Computed values

YbZnCl5 (P-1) | r2SCAN meta-GGA | total magnetic moment per atom: 0.00 μB per atom